First-principles data

[r2SCAN+rVV10] Cl-for-OH exchanged GaN(10-10) at 6.1 per nm², with one OH on each top Ga and one H on each top N before the exchange, 0.99 nm² cell (remark: from a provisional projection): mean ICOHP for Cl-Ga pairs where the added Cl binds to 1 Ga = -7.09 eV, mean Cl-Ga bond order (ICOBI) for added Cl bonded to 1 Ga = 0.89